Computed values

compound; case; functional; remark; result
HfSiO4 (amorphous); reaction Si-O + NH3 → Si-NH2 + H-O of one molecule with one Si-O bond, attack on Si with 4 O ligands, at one bond of length 1.59 Å selected for a low TS, leaving O attached to 1 Si and 1 Hf at 117° relative to the bond; rev-vdW-DF2 on r²SCAN+rVV10 geometries; "barely checked against measurements; a learned potential made the glass; other bonds change too; probably about 0.2 eV too low, to judge by coupled cluster on molecules; the search is unsure in glasses with a metal; the attacked bond doesn't fully break"; reaction barrier measured from the free molecule and the empty glass 0.13 eV
normal-density SiO2 continuous random network generated by bond switching; reaction Si-O + H2 → Si-H + H-O of one molecule with one Si-O bond, attack on the Si of an SiO4 unit at one 1.64 Å bond chosen for a low saddle point, leaving O shared by 2 Si with a bridging angle of 129°; rev-vdW-DF2 on r²SCAN+rVV10 geometries; "barely checked against measurements; the glass is a bond-switching model; probably about 0.2 eV too low, to judge by coupled cluster on molecules"; "reaction barrier measured from the free molecule and the empty glass 1.96 eV; reaction barrier measured from the molecule's most stable state beside the bond 2.05 eV"
GeSe (amorphous); reaction Ge-Ge + H2 → Ge-H + H-Ge of one molecule with one Ge-Ge bond, one bond selected for low TS energy, r = 2.7 Å, CN(attacked Ge) = 3 Se + 1 Ge, CN(leaving Ge) = 2 Se + 2 Ge, angles to the bond at the leaving atom 101°, 113° and 127°; PBE0-D3(BJ) on r²SCAN+rVV10 geometries; "barely checked against measurements; a learned potential made the glass; other bonds change too; probably about 0.2 eV too low, to judge by coupled cluster on molecules"; "reaction barrier measured from the free molecule and the empty glass 0.55 eV; reaction barrier measured from the molecule's most stable state beside the bond 0.22 eV"
GeS2 (amorphous); reaction Ge-S + HBr → Ge-Br + H-S of one molecule with one Ge-S bond, attack on the Ge of an GeS2 unit at one 2.35 Å bond chosen for a low saddle point, leaving S shared by 2 Ge with a bridging angle of 83°; rev-vdW-DF2 on r²SCAN+rVV10 geometries; "barely checked against measurements; a learned potential made the glass; probably about 0.2 eV too low, to judge by coupled cluster on molecules"; reaction barrier measured from the free molecule and the empty glass -0.16 eV
amorphous As2Se3; reaction As-As + HCl → As-Cl + H-As of one molecule with one As-As bond, at one 2.48 Å bond picked as typical, with the attacked As bonded to 2 Se and 1 As, and the leaving As to 2 Se and 1 As at angles of 97° and 102° to the bond; rev-vdW-DF2 on r²SCAN+rVV10 geometries; "barely checked against measurements; a learned potential made the glass; probably about 0.2 eV too low, to judge by coupled cluster on molecules; the attacked bond doesn't fully break"; "reaction barrier measured from the free molecule and the empty glass 0.97 eV; reaction barrier measured from the molecule's most stable state beside the bond 1.18 eV"
β-phase Si3N4 (10-10) surface functionalized with NH2 at 4.5 groups/nm² and NH at 4.5 groups/nm²; "etch step (*N)2SiF2 + HF(g) + HF(g) → (*N)SiF3 + *NH + HF(g) (HF breaking the Si-N back bond, with a second HF as the proton's relay; once the site has reacted with 1 HF), A_cell = 1.32 nm²"; rev-vdW-DF2//r²SCAN+rVV10; "r2SCAN+rVV10 missed its lab check on barriers; a higher saddle may lie on the way"; "energy of the transition state with respect to the infinitely separated reactants 0.18 eV; ΔE‡_rev (adsorbed products → TS) 1.61 eV"
SiOCN glass (H atomic fraction 11%, model stoichiometry Si40O40N18C10H14); reaction Si-O + CH3OH → Si-OCH3 + H-O of one molecule with one Si-O bond, at a typical Si–O–Si linkage of 120°, breaking bond 1.64 Å, target Si bonded to 2 O and 2 C, leaving O to 2 Si; rev-vdW-DF2 on r²SCAN+rVV10 geometries; "barely checked against measurements; the glass is a bond-switching model; other bonds change too; probably about 0.2 eV too low, to judge by coupled cluster on molecules; the attacked bond doesn't fully break"; "reaction barrier measured from the free molecule and the empty glass 2.05 eV; reaction barrier measured from the molecule's most stable state beside the bond 2.76 eV"